First-principles data

PBEsol gives Cu4IrMo [F-43m] a lowest optical phonon at the zone centre (negative if imaginary) of 94.18 cm⁻¹.
PET-OMat-S (machine-learned potential) predicts that LaCo2Ga2 [P4/nmm] has a lowest optical phonon at the zone centre (negative if imaginary) of 54.54 cm⁻¹.
MACE-MPA-0 (machine-learned potential) gives Fe4GaOs2Sn [Amm2] a lowest optical phonon at the zone centre (negative if imaginary) of 51.39 cm⁻¹.
PBEsol predicts that Rb2MnI4 [I4/mmm] (remark: not the ground state) has a lowest optical phonon at the zone centre (negative if imaginary) of 27.59 cm⁻¹.
MACE-MPA-0 (machine-learned potential) gives BiNaO6PbTi [F-43m] a lowest optical phonon at the zone centre (negative if imaginary) of -156.8 cm⁻¹.
LDA gives Cu2MoSe4 [I-42m] a lowest optical phonon at the zone centre (negative if imaginary) of 77.00 cm⁻¹.
SevenNet-l3i5 (machine-learned potential) gives AlZnZr2 [P4/mmm] (remark: doubtful: it relaxed to a cell whose proportions differ from the given one's by over 8%) a lowest optical phonon at the zone centre (negative if imaginary) of 121.1 cm⁻¹.
PET-OMAD-S (machine-learned potential) gives MgSeTe2Zn2 [P3m1] a lowest optical phonon at the zone centre (negative if imaginary) of 35.80 cm⁻¹.
WC predicts that InAl2 [P-3m1] (-1% biaxial strain in the (0001) plane) has a lowest optical phonon at the zone centre (negative if imaginary) of 37.93 cm⁻¹.
r2SCAN predicts that FeH6Mg2 [Fm-3m] (sheared by +2.25% between the [110] and [001] axes) has a lowest optical phonon at the zone centre (negative if imaginary) of 166.5 cm⁻¹.
MACE-MPA-0 (machine-learned potential) gives ordered Cd0.2Hg0.2Zn0.6S [R3m] a lowest optical phonon at the zone centre (negative if imaginary) of 24.73 cm⁻¹.
HSE06 gives MgSn2Bi2 [R-3m] a lowest optical phonon at the zone centre (negative if imaginary) of 47.13 cm⁻¹.
PET-OMat-S (machine-learned potential) gives Cu4PtZn2 [R3m] a lowest optical phonon at the zone centre (negative if imaginary) of 33.81 cm⁻¹.
PET-OMat-S (machine-learned potential) gives Al2B2PAs3 [Cm] a lowest optical phonon at the zone centre (negative if imaginary) of 79.49 cm⁻¹.
PET-OMat-S+D3(BJ) (machine-learned potential) gives C22H12Se4 [P-1] a lowest optical phonon at the zone centre (negative if imaginary) of 20.44 cm⁻¹.
PBEsol gives V2MnIr9 [P4/mmm] (remark: not the ground state) a lowest optical phonon at the zone centre (negative if imaginary) of 86.61 cm⁻¹.
SevenNet-l3i5 (machine-learned potential) gives Cu3ZnTe4 [P-43m] a lowest optical phonon at the zone centre (negative if imaginary) of 38.50 cm⁻¹.
PET-OMat-S (machine-learned potential) predicts that PdIn2 [Fm-3m] has a lowest optical phonon at the zone centre (negative if imaginary) of 120.5 cm⁻¹.
GAM predicts that SrTe3 [P-421m] has a lowest optical phonon at the zone centre (negative if imaginary) of 27.82 cm⁻¹.
r2SCAN predicts that zinc-blende GaSb [F-43m] (-2.4% biaxial strain in the (001) plane, other dimensions held) has a lowest optical phonon at the zone centre (negative if imaginary) of 237.9 cm⁻¹.
PBEsol predicts that BCaNPd [P4/nmm] has a lowest optical phonon at the zone centre (negative if imaginary) of 118.8 cm⁻¹.
PBEsol gives Co2CrNNi [P4/mmm] a lowest optical phonon at the zone centre (negative if imaginary) of 115.5 cm⁻¹.
PET-OMat-S (machine-learned potential) gives cubic CaNbO3 a lowest optical phonon at the zone centre (negative if imaginary) of -99.55 cm⁻¹.
PET-MAD-S 1.6 (machine-learned potential) predicts that Al3NbRu3Ti [Pmm2] has a lowest optical phonon at the zone centre (negative if imaginary) of -35.03 cm⁻¹.